At the PBE level, ordered Sr0.5Ca0.5RuO3 [I-42m] shows a volume of 12.1 Å³/atom. At the PBE level, the yttrium gallium oxide YGaO3 [R32] shows a volume of 12.4 Å³/atom.